{"formula": "orthorhombic Ni5Ru3Si12", "sg": "C222", "xc": "MACE-MPA-0 (machine-learned potential)", "formation energy [eV/atom]": -0.33}
{"formula": "Ca4Ru4B3C", "sg": "I4mm", "xc": "DFT-PBEsol", "formation energy [eV/atom]": -0.21}
{"formula": "monoclinic BrCl2Tl", "sg": "Cm", "case": "2D form, 1L nanosheet", "xc": "DFT (LDA)", "remark": "doubtful: it includes the strain energy of another functional's geometry", "formation energy [eV/atom]": -0.82}
{"formula": "BaSrIrGa", "sg": "R3m", "xc": "DFT-HSE06", "remark": "doubtful: it includes the strain energy of another functional's geometry", "formation energy [eV/atom]": -0.45}
{"formula": "orthorhombic InN4ScY2", "sg": "Pmm2", "xc": "r2SCAN+D3(BJ)", "formation energy [eV/atom]": -1.54}
{"formula": "tetragonal AlInZr2", "sg": "I4/mmm", "xc": "DFT-PBEsol", "formation energy [eV/atom]": -0.41}
{"formula": "trigonal Cr4Mo2V3", "sg": "P-3m1", "xc": "DFT-PBEsol", "formation energy [eV/atom]": -0.06}
{"formula": "tetragonal Co4NiPt5", "sg": "P4/mmm", "xc": "DFT-PBEsol", "formation energy [eV/atom]": -0.08}
{"formula": "Ag3CdHg2P3S12", "sg": "C2", "xc": "DFT-PBEsol", "formation energy [eV/atom]": -0.26}
{"formula": "monoclinic Cr5RbS8", "sg": "C2/m", "xc": "SevenNet-l3i5 (machine-learned potential)", "formation energy [eV/atom]": -0.83}
{"formula": "HfZrAg", "sg": "P4/mmm", "xc": "DFT (LDA)", "remark": "doubtful: it includes the strain energy of another functional's geometry", "formation energy [eV/atom]": -0.11}
{"formula": "monoclinic BiLa3NP", "sg": "P21/m", "xc": "SOGGA", "remark": "doubtful: it includes the strain energy of another functional's geometry", "formation energy [eV/atom]": -1.25}
{"formula": "monoclinic N3Nb2Ta3V", "sg": "Cm", "xc": "DFT-PBEsol", "formation energy [eV/atom]": -1.07}
{"formula": "tetragonal Ge2Pt7Zr", "sg": "I4/mmm", "xc": "mBEEF", "remark": "doubtful: it includes the strain energy of another functional's geometry", "formation energy [eV/atom]": -0.79}
{"formula": "trigonal C2P2TiV3", "sg": "P3m1", "xc": "PET-MAD-S 1.6 (machine-learned potential)", "formation energy [eV/atom]": -0.90}
{"formula": "TaCrMo4C4", "sg": "P2/m", "xc": "r2SCAN+rVV10", "formation energy [eV/atom]": -0.17}
{"formula": "tetragonal Ag2Al6Co6CuIr", "sg": "I4mm", "xc": "AM05", "remark": "doubtful: it includes the strain energy of another functional's geometry", "formation energy [eV/atom]": -0.06}
{"formula": "rhombohedral AuV6", "sg": "R-3", "xc": "DFT-HSE06", "remark": "doubtful: it includes the strain energy of another functional's geometry", "formation energy [eV/atom]": -0.08}
{"formula": "tetragonal Al3Ba2Ga12InSr2", "sg": "I4mm", "xc": "DFT-r2SCAN", "formation energy [eV/atom]": -0.44}
{"formula": "V2Pd3", "sg": "Cmcm", "xc": "DFT-PBEsol", "formation energy [eV/atom]": -0.21}
{"formula": "monoclinic AlIn3La4Zn4", "sg": "Pm", "xc": "DFT-r2SCAN", "formation energy [eV/atom]": -0.54}
{"formula": "monoclinic AuCdKS2", "sg": "P2/c", "xc": "DFT-r2SCAN", "formation energy [eV/atom]": -0.86}
{"formula": "trigonal Hf2N4TiZr", "sg": "P3m1", "xc": "SOGGA", "remark": "doubtful: it includes the strain energy of another functional's geometry", "formation energy [eV/atom]": -1.88}
{"formula": "hexagonal AlAsC2Mn4", "sg": "P-6m2", "xc": "DFT (LDA)", "remark": "doubtful: it includes the strain energy of another functional's geometry", "formation energy [eV/atom]": -0.17}